compound	case	theory	remark	highest defect-mode frequency in the harmonic, fixed-host approximation [cm⁻¹]	QTAIM charge of that N atom [e]
amorphous InGaZnO4 with one O atom replaced by N	charge -1, as a nitride ion, with N bonded to Ga at 1.82 Å, Ga at 1.84 Å, Zn at 1.90 Å	DFT-r2SCAN	a learned potential made the glass	777	-1.53